First-principles data

With r2SCAN, we obtain for tetragonal intermetallic RhPd4Pt5 (P4/mmm) an average QTAIM charge of Rh of 0.26 e, an average QTAIM charge of Pd of 0.13 e and an average QTAIM charge of Pt of -0.15 e. With r2SCAN, we obtain for tetragonal intermetallic Sc2Mg3 (P4/mmm) an average QTAIM charge of Sc of 0.88 e and an average QTAIM charge of Mg of -0.58 e. With r2SCAN, we obtain for La2Pd2Pt6P (Amm2) an average QTAIM charge of La of 1.75 e, an average QTAIM charge of Pd of -0.16 e, an average QTAIM charge of Pt of -0.54 e and an average QTAIM charge of P of 0.09 e. With r2SCAN, we obtain for orthorhombic TmFe4Si2 (thulium iron silicide) (Pnnm) an average QTAIM charge of Tm of 1.60 e, an average QTAIM charge of Fe of -0.07 e and an average QTAIM charge of Si of -0.67 e. Calculations on triclinic C3H5F5N2Ti (P-1) with r²SCAN+rVV10 yield an average QTAIM charge of Ti of 2.54 e, an average QTAIM charge of C of 0.66 e, an average QTAIM charge of N of -1.34 e, an average QTAIM charge of H of 0.33 e and an average QTAIM charge of F of -0.69 e. With r²SCAN+rVV10, we obtain for monoclinic C12H16CdN2O8 (C2/m) an average QTAIM charge of N of -1.34 e, an average QTAIM charge of H of 0.37 e, an average QTAIM charge of Cd of 1.36 e, an average QTAIM charge of C of 0.46 e and an average QTAIM charge of O of -1.27 e. Calculations on monoclinic intermetallic La6NiIr3 (P21/m) with r2SCAN yield an average QTAIM charge of La of 1.23 e, an average QTAIM charge of Ni of -1.43 e and an average QTAIM charge of Ir of -1.99 e. Calculations on monoclinic Li3Ce2PaS6 (lithium cerium protactinium sulfide) (C2/m) with r2SCAN yield an average QTAIM charge of Li of 0.91 e, an average QTAIM charge of Ce of 1.77 e, an average QTAIM charge of Pa of 2.12 e and an average QTAIM charge of S of -1.40 e. Calculations on BaAg2InGa (Imm2) with r2SCAN yield an average QTAIM charge of Ba of 1.28 e, an average QTAIM charge of Ag of -0.46 e, an average QTAIM charge of In of -0.07 e and an average QTAIM charge of Ga of -0.30 e. Calculations on monoclinic K4Mn2O7 (potassium manganese oxide) (C2/m) with r²SCAN+U yield an average QTAIM charge of K of 0.87 e, an average QTAIM charge of Mn of 1.96 e and an average QTAIM charge of O of -1.06 e. With r2SCAN, we obtain for hexagonal intermetallic Ca3AuGa3Sn2 (P-62m) an average QTAIM charge of Ca of 1.36 e, an average QTAIM charge of Au of -1.28 e, an average QTAIM charge of Ga of -0.10 e and an average QTAIM charge of Sn of -1.25 e. With r2SCAN, we obtain for trigonal ZnTiN2 (zinc titanium nitride) (P3m1) an average QTAIM charge of Zn of 1.11 e, an average QTAIM charge of Ti of 2.10 e and an average QTAIM charge of N of -1.61 e. With r2SCAN, we obtain for Pb2MgTeO6 (Fm-3m) an average QTAIM charge of Pb of 1.44 e, an average QTAIM charge of Mg of 1.78 e, an average QTAIM charge of Te of 3.47 e and an average QTAIM charge of O of -1.36 e. With r²SCAN+rVV10, we obtain for Gd3BiO4Br4 (Amm2) an average QTAIM charge of Gd of 2.11 e, an average QTAIM charge of Bi of 1.89 e, an average QTAIM charge of O of -1.33 e and an average QTAIM charge of Br of -0.73 e. With r²SCAN+rVV10, we obtain for tetragonal Au2 Ge1 Te4 Zn1 (I-42m) an average QTAIM charge of Zn of 0.56 e, an average QTAIM charge of Au of -0.27 e, an average QTAIM charge of Ge of 0.43 e and an average QTAIM charge of Te of -0.11 e. With r2SCAN, we obtain for hexagonal As3 Ge1 La1 Rh6 (P-6m2) an average QTAIM charge of La of 1.58 e, an average QTAIM charge of Rh of -0.27 e, an average QTAIM charge of Ge of 0.43 e and an average QTAIM charge of As of -0.14 e.